DFT results

RPBE//rev-vdW-DF2 predicts that bond cleavage in CH₃C* yielding CH₂C* + H* on ε-TaN(101̄1) terminated by N atoms (remark: not checked against measurements) has a Δ_rE for separately adsorbed species of -0.26 eV.
optB88-vdW//r²SCAN+rVV10 gives the reaction [C5H7O2]* + MoO2Br2 → Br* + [C5H7O2]MoO2Br at a full inhibitor layer of acetylacetone (enol) (bound by Hacac + NH2* → C5H7O2* + NH3; 3.4 per nm²) on amorphous Si3N4 with 4.3 NH2 and 4.3 NH per nm² (1.16 nm² cell) (remark: not checked against measurements; its edge-sharing tetrahedra may be unusually reactive; one patch of a glass that a learned potential made; the slab has a lower form) an energy of the adsorbed products relative to the separated reactants of -0.75 eV and an energy of the separated products relative to the separated reactants of 0.33 eV.
optB88-vdW//rev-vdW-DF2 gives the elementary step cyclo[C(C(C)(CH₃))CHCHC(CH)CHCH]* + O* -> cyclo[C(C(C)(CH₃))CHCHC(C)CHCH]* + OH* on the Ru(101̄1) surface (remark: not checked against measurements) a Δ_rE for separately adsorbed species of 0.47 eV.
optB88-vdW//rev-vdW-DF2 predicts that the MoO(OH) + H → MoO + H₂O reaction with all species adsorbed on Mo(111) (remark: this method puts whole depositions too far uphill) has a Δ_rE for separately adsorbed species of 1.48 eV.
RPBE//rev-vdW-DF2 predicts that formation of cyclo[C(CH₂CH₃)CH₂CH₂CHCH]* and H* from cyclo[C(CH₂CH₃)CH₂CH₂CH₂CH]* on the Rh(111) facet (remark: not checked against measurements) has a Δ_rE for separately adsorbed species of -0.21 eV.
RPBE//rev-vdW-DF2 predicts that the reaction SiFN(CH3)2* → N(CH3)2* + SiF* on Si-terminated PtSi(011) (axes b < a < c) (remark: not checked against measurements) has a Δ_rE for separately adsorbed species of -0.25 eV.
r²SCAN+rVV10//rev-vdW-DF2 gives the reaction Al(N(CH3)2)Cl* → Al(N(CH3)2)* + Cl* on Al-terminated RuAl(100) (remark: this method puts whole depositions too far uphill) a Δ_rE for separately adsorbed species of 0.50 eV.
rev-vdW-DF2 predicts that the reaction Ir(CH2CHCH2)2* → Ir(CH2CHCH2)* + CH2CHCH2* on Si-terminated IrSi(011) (axes b < a < c) (remark: this method puts whole depositions too far uphill) has a Δ_rE for separately adsorbed species of -0.58 eV.
RPBE//rev-vdW-DF2 predicts that splitting of chemisorbed CH₃N into adsorbed CH₂N and a hydrogen adatom on Al-terminated θ-CuAl₂(001) (remark: not checked against measurements) has a Δ_rE for separately adsorbed species of 0.84 eV.
rev-vdW-DF2 predicts that the acac-release step SiH₂OC(CH₃)(CHC(CH₃)(O))* ⟶ acac* + SiH₂* at the Ir(111) surface (acac: acetylacetonate) (remark: not checked against measurements; a pose with a barely broken bond is lower) has a Δ_rE for separately adsorbed species of 0.15 eV.
r²SCAN+rVV10 predicts that the etch step *PtF + *F → PtF2(g) (the Pt is an adatom, and takes F from the terrace) on Pt(111) with 0.9 F per nm² on its terrace (1.07 nm² cell) (remark: not checked against measurements; its electronic state is in doubt; the open-shell product is less sure) has an energy change of reaction through to fully separated products of 2.89 eV and a product desorption energy, starting from its lowest-energy adsorption mode found of 3.02 eV.
RPBE//rev-vdW-DF2 predicts that the elementary step SiI₃OCH(CH₂N(CH₃)₂)(CH₃)* → SiI₂OCH(CH₂N(CH₃)₂)(CH₃)* + I* on NiSi(111) with mixed Ni/Si termination (remark: not checked against measurements) has a Δ_rE for separately adsorbed species of -1.22 eV.
HSE06-D3(BJ)//r²SCAN+rVV10 predicts that the reaction O-SiH(NMe2)2* → O-SiH2(NMe2)* + MeN=CH2 (β-hydride elimination; following O-H* + SiH(NMe2)3 → O-SiH(NMe2)2* + HNMe2; the grafted Si is bonded to one O of the surface) on amorphous SiO2 with 4.1 OH per nm² (1.45 nm² cell) (remark: not checked against measurements; one patch of a glass that a learned potential made) has a net reaction energy to the desorbed, separated products of 2.39 eV, a ΔE_r at the best site identified, products at infinite separation of 2.20 eV, a ΔE_rxn (adsorbed products, before desorption) of 1.58 eV and a desorption energy E_des (gaseous product) of 0.81 eV.
rev-vdW-DF2 gives the reaction Al(CH3)2F* → Al(CH3)F* + CH3* on Al-terminated Al3Ti(110) (remark: this method puts whole depositions too far uphill) a Δ_rE for separately adsorbed species of 0.02 eV.
RPBE//rev-vdW-DF2 predicts that CH₂CHCH₂* dissociation to CH₂CHCH* + H* on the NiAl(110) surface exposing both Al and Ni (remark: not checked against measurements) has a Δ_rE for separately adsorbed species of 0.43 eV.
optB88-vdW//rev-vdW-DF2 predicts that *CNH₂ → *CNH + *H on NbSi₂(101̄2) (Si-terminated) (remark: not checked against measurements; the surface itself rearranges) has a Δ_rE for separately adsorbed species of -0.46 eV.